r2SCAN ΔSCF on r2SCAN+rVV10 geometries predicts that a Hf atom (bonded to 4 Cl, and to O of the surface) of intact adsorbed HfCl4 on hydroxyl-terminated wurtzite ZnO(0001) with bridging OH at a surface density of 5.6 nm⁻² (surface concentration Γ = 0.92 nm⁻²) (remark: not checked against measurements; the slab has an unscreened polarization field; a bond of the surface opens; less sure for a transition metal in a compound) has a Hf 4f7/2 initial-state shift vs. Hf bound to 4 Cl in HfCl4(g) of -2.88 eV.
r2SCAN ΔSCF on r2SCAN+rVV10 geometries gives a Hf atom (bonded to 4 Cl, and to C of the surface) of intact adsorbed HfCl4 on bare diamond(100), with symmetric dimers (2×1) (coverage 0.99 per nm²) (remark: not checked against measurements; a lower magnetic state wasn't used; less sure for a transition metal in a compound) a Hf 4f7/2 initial-state shift vs. Hf bound to 4 Cl in HfCl4(g) of -0.13 eV.